DFT results

orthorhombic SiSe2 [Ibam] (-3% biaxial strain in the (001) plane) was studied in LDA, where its wavenumber of the lowest-lying optical phonon at the Brillouin zone centre (negative if imaginary) equals 61.99 cm-1. Within MACE-MPA-0 (machine-learned potential), CuAg2Se [C2/m] is found to have a wavenumber of the lowest-lying optical phonon at the Brillouin zone centre (negative if imaginary) of 30.74 cm-1. Ag2Zn5V [I4/mmm] was studied in PET-OMat-S (machine-learned potential), where its wavenumber of the lowest-lying optical phonon at the Brillouin zone centre (negative if imaginary) equals 77.79 cm-1. In2Ga3Al3As8 [P3m1] was studied in PET-OMat-S (machine-learned potential), where its wavenumber of the lowest-lying optical phonon at the Brillouin zone centre (negative if imaginary) equals 26.03 cm-1. Within HSE06, Cu9Zn2Ge [P4/mmm] is found to have a wavenumber of the lowest-lying optical phonon at the Brillouin zone centre (negative if imaginary) of 87.22 cm-1. Within MACE-MPA-0 (machine-learned potential), WRhBaO6 [P312] is found to have a wavenumber of the lowest-lying optical phonon at the Brillouin zone centre (negative if imaginary) of 75.34 cm-1. Within PET-MAD-S 1.6 (machine-learned potential), AuNb6V [Amm2] is found to have a wavenumber of the lowest-lying optical phonon at the Brillouin zone centre (negative if imaginary) of 89.06 cm-1. Within N12, In3AgP2Te2 [P-4m2] is found to have a wavenumber of the lowest-lying optical phonon at the Brillouin zone centre (negative if imaginary) of 26.03 cm-1. CClN [I4mm] was studied in r2SCAN+D3(BJ), where its wavenumber of the lowest-lying optical phonon at the Brillouin zone centre (negative if imaginary) equals 123.6 cm-1. Pd4NiRu [Amm2] was studied in PET-OMat-S (machine-learned potential), where its wavenumber of the lowest-lying optical phonon at the Brillouin zone centre (negative if imaginary) equals 60.69 cm-1. KSbTe2 [R3m] was studied in PBEsol, where its wavenumber of the lowest-lying optical phonon at the Brillouin zone centre (negative if imaginary) equals 74.90 cm-1. Within PET-MAD-S 1.6 (machine-learned potential), InRuNbSc [P4mm] is found to have a wavenumber of the lowest-lying optical phonon at the Brillouin zone centre (negative if imaginary) of 87.88 cm-1. Within PET-OMAD-S (machine-learned potential), ZnPbSSe [R3m] is found to have a wavenumber of the lowest-lying optical phonon at the Brillouin zone centre (negative if imaginary) of -30.81 cm-1. Co5AgAl6 [Cmmm] was studied in PET-OMat-S (machine-learned potential), where its wavenumber of the lowest-lying optical phonon at the Brillouin zone centre (negative if imaginary) equals 111.9 cm-1. Sc2Ag2Cu2InSn [P-4m2] was studied in PBEsol, where its wavenumber of the lowest-lying optical phonon at the Brillouin zone centre (negative if imaginary) equals 28.84 cm-1. Within PET-MAD-S 1.6 (machine-learned potential), Pb2Pd6Sc [P-62m] is found to have a wavenumber of the lowest-lying optical phonon at the Brillouin zone centre (negative if imaginary) of 32.77 cm-1.